CuTiO3 (P-1), neutral Ti-on-Cu antisite, 30-atom cell, from the pure elements by PET-OMat-S+D3(BJ) (machine-learned potential) -> defect formation enthalpy ΔHf -6.5 eV
Hf2RhAu3 (P4mm), neutral Rh vacancy, 24-atom cell, from the pure elements by DFT-LDA -> defect formation enthalpy ΔHf 1.9 eV
Ca₄RhPd₃ (P4/mmm), neutral calcium-site vacancy, vs. pure elements, 32 atoms/cell by DFT (PBEsol) (remark: doubtful) -> defect formation enthalpy ΔHf 3.2 eV
gamma-Ni₃₁Si₁₂, neutral silicon-site vacancy (site 5 of 5), 43-atom simulation cell, Si-rich chemical potentials by DFT (PBEsol) -> defect formation enthalpy ΔHf 2.9 eV
ordered PbSe₀.₇₅Te₀.₂₅ (I4/mmm), neutral lead-on-selenium antisite (site 2 of 2), vs. pure elements, 40 atoms/cell by r2SCAN+SOC (remark: doubtful: it includes the strain energy of another functional's geometry) -> defect formation enthalpy ΔHf 2.2 eV
ordered Ta₀.₃₇₅Nb₀.₆₂₅ (P4/mmm), neutral niobium-site vacancy (site 3 of 3), 32-atom simulation cell, Nb-rich chemical potentials by HSE06 hybrid DFT (remark: doubtful: it includes the strain energy of another functional's geometry) -> defect formation enthalpy ΔHf 3.1 eV
LiSrP (P4/nmm), neutral lithium-site vacancy, vs. pure elements, 24 atoms/cell by SevenNet-0 (machine-learned potential) -> defect formation enthalpy ΔHf 1.3 eV
La₂Rh₄AlGe₃ (P4̄m2), neutral rhodium-on-germanium antisite (5-fold site), vs. pure elements, 30 atoms/cell by vdW-DF-cx (remark: doubtful: it includes the strain energy of another functional's geometry) -> defect formation enthalpy ΔHf 1.9 eV
Sc₃Ni₇B₂ (C2/m), neutral scandium-site vacancy (16-fold site), vs. pure elements, 36 atoms/cell by r2SCAN meta-GGA -> defect formation enthalpy ΔHf 1.9 eV
ScGaAlN₃ (Cmc2₁), neutral native scandium interstitial, vs. pure elements, 24 atoms/cell by DFT-LDA (remark: doubtful: it includes the strain energy of another functional's geometry) -> defect formation enthalpy ΔHf 3.3 eV
ZnMn₃O₇ (R3̄), neutral oxygen-site vacancy (next to 3 Mn), vs. pure elements, 44 atoms/cell by DFT (PBEsol) (remark: not the ground state) -> defect formation enthalpy ΔHf 3.6 eV
TiSn3NbS10 (P3m1), neutral S vacancy (site 8 of 10), 45-atom cell, from the pure elements by r2SCAN+D3(BJ) -> defect formation enthalpy ΔHf 2.2 eV
Cs2Pt2NiSe4 (Fmmm), neutral Cs vacancy, 36-atom cell, from the pure elements by DFT (PBEsol) -> defect formation enthalpy ΔHf 2.5 eV
Sr₂PdNi₃Sn₄ (P4̄m2), neutral native tin interstitial, vs. pure elements, 30 atoms/cell by r2SCAN meta-GGA (remark: doubtful) -> defect formation enthalpy ΔHf 1.8 eV
Ni2In2Bi (P3m1), neutral Ni-on-Bi antisite, 30-atom cell, from the pure elements by AM05 (remark: doubtful: it includes the strain energy of another functional's geometry) -> defect formation enthalpy ΔHf 0.0 eV
Nb4IrPd3Si4 (Pm), neutral C interstitial, 24-atom cell, from the pure elements by HSE06 hybrid DFT (remark: doubtful: it includes the strain energy of another functional's geometry) -> defect formation enthalpy ΔHf 2.0 eV
Hf₅IrGa₂ (Fmmm), neutral iridium-site vacancy, vs. pure elements, 32 atoms/cell by HSE06 hybrid DFT (remark: doubtful: it includes the strain energy of another functional's geometry) -> defect formation enthalpy ΔHf 4.2 eV
Ruddlesden-Popper K₃Cu₂F₇, neutral potassium-site vacancy (12-fold site), vs. pure elements, 24 atoms/cell by HSE06 hybrid DFT (remark: doubtful: it includes the strain energy of another functional's geometry) -> defect formation enthalpy ΔHf 5.1 eV
Pt₂B (Fddd), neutral hydrogen at an interstitial site, 24-atom simulation cell, B-rich chemical potentials by r2SCAN meta-GGA -> defect formation enthalpy ΔHf 0.6 eV
Sr₂CaPt₈Pd (C2/m), neutral platinum-site vacancy (7-fold site), vs. pure elements, 36 atoms/cell by MACE-MPA-0 (machine-learned potential) -> defect formation enthalpy ΔHf 1.8 eV
Ga8Te4Se3S (P1), neutral Te vacancy (site 1 of 4), 32-atom cell, from the pure elements by PET-OMAD-S (machine-learned potential) (remark: doubtful: it includes the strain energy of another functional's geometry) -> defect formation enthalpy ΔHf 2.3 eV
SnSi6 (C2/m), neutral Si vacancy (site 5 of 6), 42-atom cell, Si-rich by r2SCAN meta-GGA (remark: doubtful) -> defect formation enthalpy ΔHf 3.6 eV
ordered Hf₀.₇₅Ti₀.₂₅Se₂, neutral hafnium-site vacancy (site 2 of 2) in a sheet, vs. pure elements, 36 atoms/cell by DFT (PBEsol) -> defect formation enthalpy ΔHf 7.1 eV
YCu6Ge2 (P4/mmm), neutral Cu vacancy (6-fold site), 36-atom cell, from the pure elements by DFT (PBEsol) -> defect formation enthalpy ΔHf 0.8 eV
Sr₂PbGe₂ (Cmmm), neutral oxygen at an interstitial site, vs. pure elements, 30 atoms/cell by DFT (PBEsol) -> defect formation enthalpy ΔHf -3.0 eV
Pb₇S₃Se₄ (C2/m), neutral sulfur-site vacancy (site 2 of 2), vs. pure elements, 42 atoms/cell by PET-OMat-S (machine-learned potential) -> defect formation enthalpy ΔHf 2.0 eV
Cd₂InSbO₆ (R3), neutral antimony-on-cadmium antisite (6-fold site), vs. pure elements, 30 atoms/cell by BLYP (remark: doubtful: it includes the strain energy of another functional's geometry) -> defect formation enthalpy ΔHf 1.8 eV
Hf₃Sn₂Se₅Te₅ (P1), neutral selenium-site vacancy (site 2 of 5), vs. pure elements, 30 atoms/cell by rVV10 -> defect formation enthalpy ΔHf -0.1 eV
ZrW₂MoS₈ (Cm), neutral lithium at an interstitial site, vs. pure elements, 24 atoms/cell by r2SCAN+D3(BJ) (remark: doubtful: the cells may differ in a second way, such as a distortion that only some of them made, so their differences needn't come from the stated change) -> defect formation enthalpy ΔHf -2.4 eV
Cu₂Ga₂SeTe₃ (C2), neutral gallium-on-copper antisite, vs. pure elements, 32 atoms/cell by MACE-MPA-0 (machine-learned potential) -> defect formation enthalpy ΔHf 0.6 eV
ordered HfS₀.₂Se₁.₈ (P3m1), neutral oxygen at an interstitial site, vs. pure elements, 45 atoms/cell by r2SCAN+D3(BJ) (remark: doubtful) -> defect formation enthalpy ΔHf -1.6 eV
YAuSi (P6̄m2), neutral gold-site vacancy, vs. pure elements, 36 atoms/cell by DFT (PBEsol) (remark: doubtful: it relaxed to a cell whose proportions differ from the given one's by over 8%) -> defect formation enthalpy ΔHf 2.2 eV